r²SCAN predicts that Ni2CuAl in P4/mmm has a 300 K lattice-scattering resistivity in the basal plane of 10.71 μΩ-cm, a phonon-induced electrical resistivity in the c direction at 300 K of 6.292 μΩ-cm, a λ_e-ph of 0.115 and an average distance an electron travels between collisions at 300 K of 21.57 nm.

r²SCAN gives ordered Sr0.5Ca1.5Zn in #99 a 300 K lattice-scattering resistivity in the basal plane of 22.71 μΩ-cm, a phonon-induced electrical resistivity in the c direction at 300 K of 21.18 μΩ-cm, a λ_e-ph of 0.279 and an average distance an electron travels between collisions at 300 K of 8.928 nm.

r²SCAN predicts that TiPdAl in #189 has a 300 K lattice-scattering resistivity in the basal plane of 236.5 μΩ-cm, a phonon-induced electrical resistivity in the c direction at 300 K of 34.53 μΩ-cm, a λ_e-ph of 0.445 and an average distance an electron travels between collisions at 300 K of 3.138 nm.

r²SCAN predicts that TaWMoC3 in #146 has a 300 K lattice-scattering resistivity in the basal plane of 20.27 μΩ-cm, a phonon-induced electrical resistivity in the c direction at 300 K of 29.00 μΩ-cm, a λ_e-ph of 0.502 and an average distance an electron travels between collisions at 300 K of 5.560 nm.

GGA-PBEsol predicts that MoN in P63/mmc (-0.75% uniaxial strain along [0001]) has a 300 K lattice-scattering resistivity in the basal plane of 11.15 μΩ-cm, a phonon-induced electrical resistivity in the c direction at 300 K of 44.20 μΩ-cm, a λ_e-ph of 0.638 and an average distance an electron travels between collisions at 300 K of 5.427 nm.

r²SCAN predicts that La2Rh3Zn in R-3m has a 300 K lattice-scattering resistivity in the basal plane of 37.76 μΩ-cm, a phonon-induced electrical resistivity in the c direction at 300 K of 28.35 μΩ-cm, a λ_e-ph of 0.451 and an average distance an electron travels between collisions at 300 K of 5.227 nm.

r²SCAN predicts that HfV3Ga2N2 in #156 has a 300 K lattice-scattering resistivity in the basal plane of 46.28 μΩ-cm, a phonon-induced electrical resistivity in the c direction at 300 K of 369.3 μΩ-cm, a λ_e-ph of 0.764 and an average distance an electron travels between collisions at 300 K of 2.228 nm.

r²SCAN predicts that MgHf2B6 in #191 has a 300 K lattice-scattering resistivity in the basal plane of 8.432 μΩ-cm, a phonon-induced electrical resistivity in the c direction at 300 K of 10.61 μΩ-cm, a λ_e-ph of 0.267 and an average distance an electron travels between collisions at 300 K of 19.25 nm.